1. SrCaN in R-3m, (0001) surface, another cut: r2SCAN+rVV10 work function 3.51 eV
2. cubic FeMnRh2(331) surface in Fm-3m, #225: r²SCAN work function 4.25 eV
3. orthorhombic NSiZr3(011) surface in Cmcm, #63: r²SCAN work function 3.56 eV
4. MgHf3N4 in P63/mmc, (0001) surface: r²SCAN work function 3.69 eV
5. monoclinic Au3CuInPd5(221) surface in C2/m, #12: r²SCAN work function 5.01 eV
6. hexagonal SZr2(10-13) surface in P63/mmc, #194: r2SCAN+rVV10 work function 3.74 eV
7. orthorhombic B2N2SnZr4(001) surface in Pmmn, #59: r²SCAN work function 4.93 eV
8. orthorhombic GaGe2Ni3Si3(010) surface in Imm2, #44, non-spin-polarized: r²SCAN work function 4.83 eV
9. orthorhombic AsPt3Te2(100) surface in Cmcm, #63: r²SCAN work function 4.63 eV
10. tetragonal LaPbS(110) surface in P4/nmm, #129: r2SCAN+rVV10 work function 3.27 eV
11. Mo3PtN in Pm-3m, (111) surface: r²SCAN work function 4.93 eV
12. tetragonal CrSiTb(001) surface in P4/nmm, #129: PBEsol work function 2.83 eV
13. cubic AlTi2W(111) surface in Fm-3m, #225: r²SCAN work function 3.90 eV
14. rhombohedral C2NbTi(10-14) surface in R-3m, #166: r²SCAN work function 3.83 eV
15. orthorhombic AlCu2(021) surface in Cmcm, #63: r²SCAN work function 4.67 eV
16. Sc2MoAl3 in R-3m, (12-32) surface: r²SCAN work function 3.79 eV
17. Ir3Sb2Te9 in Cmcm, (010) surface: r²SCAN work function 4.69 eV
18. Ta6NiOs in Pm-3, (312) surface, no spin: r²SCAN work function 3.87 eV
19. triclinic ORuZr6(1-12) surface in P-1, #2: r²SCAN work function 3.84 eV
20. tetragonal Al3GeP2(100) surface in I-4m2, #119: r²SCAN work function 4.75 eV
21. Cu12Al in Im-3, (111) surface: r²SCAN work function 4.55 eV
22. hexagonal Co3LaPt2(11-20) surface in P6/mmm, #191: r²SCAN work function 3.71 eV
23. hexagonal Co3GeNb2(11-22) surface in P63/mmc, #194: r²SCAN work function 4.26 eV
24. Cr2RhO6 in Cmmm, (391) surface: r²SCAN work function 6.31 eV